Compound & Theory & Remark & Shortest interatomic distance to Cu at the top of the lowest hopping barrier [Å] & h$_{TS}$ of the easiest hop (zero at the clean surface's outermost atom) [Å] & Bader charge at the transition state of the lowest-barrier hop [e] & Absolute Hirshfeld spin moment of the adatom at the saddle point of the easiest hop [μB] \\
\hline
single W adatom on Co-substituted Cu(111) (Co in 1/4 of the top layer) & DFT (PBEsol) & the added element's arrangement is assumed & 2.25 & 1.32 & 0.44 & 0.67 \\